Computed values

With DFT (PBEsol), we obtain for a (110)-oriented surface of ErAg2In in Fm-3m (4.9 Å thick layer) a surface energy of 0.93 J/m².
Calculations on the (010) surface of Cu5Sb in C2/m (3.7 Å film) with hybrid DFT (HSE06) (remark: doubtful: it includes the strain energy of another functional's geometry) yield a surface energy of 1.00 J/m².
Calculations on a (11-20)-oriented surface of InGaPSb in P3m1 (4.2 Å thick layer) with PET-OMat-S (machine-learned potential) yield a surface energy of 0.20 J/m².
Calculations on a (100)-oriented surface of ScAlGe in P4/nmm (11.6 Å thick layer) with HISS (remark: doubtful: it includes the strain energy of another functional's geometry) yield a surface energy of 1.22 J/m².
With DFT (LDA), we obtain for a (110)-oriented surface of RuCuAl3 in I4mm (8.8 Å thick layer) (remark: doubtful: it includes the strain energy of another functional's geometry) a surface energy of 1.68 J/m².
Calculations on a (110)-oriented surface of half-Heusler MnRhSb (8.5 Å thick layer) with WC (remark: doubtful: it includes the strain energy of another functional's geometry) yield a surface energy of 1.40 J/m².
With DFT (r2SCAN), we obtain for a (10-10)-oriented surface of Zr3IrNi2Zn3 in P-62m (6.1 Å thick layer) a surface energy of 2.17 J/m².
Calculations on a (001)-oriented surface of CaCu4P2 in P4_2/mnm (9.4 Å thick layer) with DFT (r2SCAN) yield a surface energy of 1.15 J/m².
Calculations on a (010)-oriented surface of BaMg5Pt2 in Immm (12.2 Å thick layer) with hybrid DFT (HSE06) (remark: doubtful: it includes the strain energy of another functional's geometry) yield a surface energy of 0.72 J/m².
With DFT (r2SCAN), we obtain for a (10-10)-oriented surface of Hf6PtSe2 in P-62m (19.2 Å thick layer) a surface energy of 1.21 J/m².
With DFT (PBEsol), we obtain for the (100) surface of In4AlP4Sb in I-4m2 (8.4 Å film) a surface energy of 0.62 J/m².
Calculations on a (001)-oriented surface of LaIn3Bi2 in C2/c (13.8 Å thick layer) with optPBE-vdW (remark: doubtful: it includes the strain energy of another functional's geometry) yield a surface energy of 0.41 J/m².
With SevenNet-0 (machine-learned potential), we obtain for a (101)-oriented surface of Ta5Pd in P4/mmm (12.4 Å thick layer) a surface energy of 2.49 J/m².
Calculations on a (100)-oriented surface of V4WRu in Cmmm (6.3 Å thick layer) with r²SCAN+SOC yield a surface energy of 3.19 J/m².
With r²SCAN+SOC, we obtain for a (110)-oriented surface of Cs3BAs2 in C2/c (6.7 Å thick layer) (remark: doubtful: it includes the strain energy of another functional's geometry) a surface energy of 0.19 J/m².
Calculations on a (11-20)-oriented surface of TaMoN2 in P-3m1 (8.6 Å thick layer) with hybrid DFT (HSE06) (remark: doubtful: it includes the strain energy of another functional's geometry) yield a surface energy of 2.63 J/m².
Calculations on a (100)-oriented surface of HfMn2P2 in I4/mmm (7.6 Å thick layer) with PET-OMat-S (machine-learned potential) yield a surface energy of 2.12 J/m².
With r²SCAN+rVV10, we obtain for a (10-10)-oriented surface of MgScNi in P-62m (18.2 Å thick layer) a surface energy of 1.41 J/m².
With OFR2, we obtain for a (010)-oriented surface of Ag2PdF4 in P2_1/c (13.1 Å thick layer) (remark: doubtful: it includes the strain energy of another functional's geometry) a surface energy of 0.47 J/m².
With DFT (r2SCAN), we obtain for the (001) surface of MgBi2O6 in P42/mnm (19.6 Å film) a surface energy of 1.70 J/m².
Calculations on a (11-20)-oriented surface of Zn2In2O5 in R3m (6.9 Å thick layer) with PBEsol+D3 yield a surface energy of 1.21 J/m².
Calculations on a (100)-oriented surface of CaYSe2F in P4/nmm (5.9 Å thick layer) with hybrid DFT (HSE06) (remark: doubtful: it includes the strain energy of another functional's geometry) yield a surface energy of 0.83 J/m².
Calculations on the (110) surface of Si2CGe in Fmm2 (4.9 Å film) with hybrid DFT (HSE06) (remark: doubtful: it includes the strain energy of another functional's geometry) yield a surface energy of 1.29 J/m².
Calculations on the (10-11) surface of SrAs2O6 in P63/mcm (7.9 Å film) with DFT (r2SCAN) yield a surface energy of 0.80 J/m².